Q: What does DFT (r2SCAN) give for the (11-20) indium sesquioxide surface [R-3, rhombohedral] (slab thickness = 8.3 Å)?
A: The surface energy is 1.3 J/m2.

Task: estimate the MACE-MPA-0 (machine-learned potential) result for the (1 0 1) Mg4NiCu surface [P4/mcc, tetragonal] (slab thickness = 4.0 Å).
Answer: surface energy 0.9 J/m2

Q: What does BEEF-vdW give for the (10-10) NiCu2Zn3 surface [P-3m1, trigonal] (slab thickness = 7.1 Å) (remark: doubtful: it includes the strain energy of another functional's geometry)?
A: The surface energy is 1.3 J/m2.

Q: What does vdW-DF-C09 give for the (1 1 0) WCr4 surface [I4/m, tetragonal] (slab thickness = 13.7 Å) (remark: doubtful: it includes the strain energy of another functional's geometry)?
A: The surface energy is 4.1 J/m2.

Q: What does HSE12s give for the (11-20) surface of Sc2ZrN3 [P-3m1] (9.5 Å film) (remark: doubtful: it includes the strain energy of another functional's geometry)?
A: The surface energy is 3.2 J/m2.

Q: What does DFT-PBEsol give for the (0 0 1) Nb2VC2 surface [C2/m, monoclinic] (slab thickness = 11.0 Å)?
A: The surface energy is 2.9 J/m2.

Task: estimate the DFT (r2SCAN) result for the (100) surface of CoPdAs6 [C2/m] (8.4 Å film) (remark: doubtful: it includes the strain energy of another functional's geometry).
Answer: surface energy 0.9 J/m2

Q: What does DFT (LDA) give for the (0 1 0) InAlBP3 surface [Imm2, orthorhombic] (slab thickness = 5.5 Å) (remark: doubtful: it includes the strain energy of another functional's geometry)?
A: The surface energy is 1.1 J/m2.

Q: What does DFT-PBEsol give for the (1 0 1) V5Cr4Ni surface [P4/mmm, tetragonal] (slab thickness = 5.7 Å)?
A: The surface energy is 3.4 J/m2.

Q: What does MEAM (force field) give for the (11-20) Fe3Co2Ni surface [P3m1, trigonal] (slab thickness = 6.1 Å) (remark: not the ground state)?
A: The surface energy is 2.2 J/m2.

Task: estimate the DFT-PBEsol result for the (0 0 1) V11Ir surface [Immm, orthorhombic] (slab thickness = 18.7 Å).
Answer: surface energy 3.0 J/m2

Q: What does DFT (r2SCAN) give for the (11-20) Mg2LaZn2Sn2 surface [R-3m, rhombohedral] (slab thickness = 11.7 Å)?
A: The surface energy is 0.7 J/m2.

Task: estimate the HSE12s+SOC result for the (1 1 0) Sc2IrAg surface [Fm-3m, cubic] (slab thickness = 4.6 Å) (remark: doubtful: it includes the strain energy of another functional's geometry).
Answer: surface energy 1.3 J/m2

Task: estimate the DFT-PBEsol result for the (1 1 0) RhCo2Ni surface [P4mm, tetragonal] (slab thickness = 5.4 Å).
Answer: surface energy 2.7 J/m2

Q: What does DFT-PBEsol give for the (010) surface of BaSrCdAs2 [Cmc21] (8.7 Å film)?
A: The surface energy is 0.7 J/m2.

Q: What does hybrid DFT (HSE06) give for the (0 0 1) lithia surface [P42/mnm, tetragonal] (slab thickness = 18.4 Å)?
A: The surface energy is 1.2 J/m2.